DFT results

Au1 Cu15 Zn4 (P4/mmm) | r²SCAN | resistivity × MFP, worst axis: 9.76 ×10⁻¹⁶ Ω m²
Ga1 Ge1 La1 Sn1 (Pmmm) | r²SCAN | resistivity × MFP, worst axis: 15.2 ×10⁻¹⁶ Ω m²
Sc1 Zr3 (Imm2) | r²SCAN | resistivity × MFP, worst axis: 35.6 ×10⁻¹⁶ Ω m²
Mo1 Ni4 Pd3 (I4/mmm) | r²SCAN | resistivity × MFP, worst axis: 14.6 ×10⁻¹⁶ Ω m²
ZrTiPt (Imma) | r²SCAN | resistivity × MFP, worst axis: 21.5 ×10⁻¹⁶ Ω m²
Zr4CON2 (P2/m) | r²SCAN | resistivity × MFP, worst axis: 20.3 ×10⁻¹⁶ Ω m²
Cu1 Ni1 (Pmmn) | r²SCAN | resistivity × MFP, worst axis: 10.6 ×10⁻¹⁶ Ω m² | degree of transport spin polarisation: 54 %
Co2 La5 Mg1 (Immm) | r²SCAN | resistivity × MFP, worst axis: 23.4 ×10⁻¹⁶ Ω m²
Nb2 S1 (P4/nmm) | r2SCAN+rVV10 | resistivity × MFP, worst axis: 41.9 ×10⁻¹⁶ Ω m²
Cu5 Sr2 Zn4 (Fmmm) | r²SCAN | resistivity × MFP, worst axis: 19.6 ×10⁻¹⁶ Ω m²
C2 F1 Sc4 (R-3m) | r²SCAN | resistivity × MFP, worst axis: 130 ×10⁻¹⁶ Ω m²
SrCuSn6 (P4/mmm) | r²SCAN | resistivity × MFP, worst axis: 18.3 ×10⁻¹⁶ Ω m²